Simulation summary

CeB2C2 (P4/mbm) / PBE / shear modulus μ 124 GPa / tensile modulus 296 GPa